Computed values

rVV10 predicts that a neutral S self-interstitial in Hf3TiS4Se4 (P-3m1) (simulation box of 36 atoms) has an average DOS within approximately ±0.4 eV of the Fermi level of 0.178 states/eV per atom.
GGA-PBEsol predicts that La8IrPt5 (I-4) has an average DOS within approximately ±0.4 eV of the Fermi level of 0.870 states/eV per atom.
r²SCAN predicts that a neutral In vacancy (site 2 of 3) in Ca2AgIn8 (P4/mmm) (33-atom cell) has an average DOS within approximately ±0.4 eV of the Fermi level of 0.407 states/eV per atom.
HSE predicts that V3Cr (P4/mmm) has an average DOS within approximately ±0.4 eV of the Fermi level of 0.999 states/eV per atom.
r²SCAN predicts that Mg6ZnAl (C2/m) has an average DOS within approximately ±0.4 eV of the Fermi level of 0.353 states/eV per atom.
r²SCAN+SOC gives BaAu2AgGa (I-4m2) an average DOS within approximately ±0.4 eV of the Fermi level of 0.406 states/eV per atom.
r²SCAN+SOC gives a neutral Sc-site vacancy in Ba3Sc2TaO9 (P-3m1) (simulation box of 30 atoms) an average DOS within approximately ±0.4 eV of the Fermi level of 0.863 states/eV per atom.
r²SCAN gives NbV5MoMn (Amm2) an average DOS within approximately ±0.4 eV of the Fermi level of 1.068 states/eV per atom and an excess enthalpy over a mechanical mixture of Cmmm Nb6MoMn and Cmmm V6MoMn of 31.38 meV/atom.
r²SCAN predicts that a neutral Si-site vacancy in YPd7Si2 (I4/mmm) (simulation box of 30 atoms) has an average DOS within approximately ±0.4 eV of the Fermi level of 0.276 states/eV per atom.
r²SCAN gives Ta3V2Re6Si (Cmmm) an average DOS within approximately ±0.4 eV of the Fermi level of 0.392 states/eV per atom and an excess enthalpy over a mechanical mixture of Cmmm V5Re6Si and Cmmm Ta5Re6Si of 37.75 meV/atom.
r²SCAN+rVV10 gives Se substituting for S (next to 4 Ni) in CoNi5S8 (F-43m) (6.25% Se substitution) an average DOS within approximately ±0.4 eV of the Fermi level of 0.534 states/eV per atom.
GGA-PBEsol predicts that Zr substituting for Ti (site 2 of 2) in Ti3NTe (Cmcm) (site fraction 1/18) has an average DOS within approximately ±0.4 eV of the Fermi level of 0.698 states/eV per atom.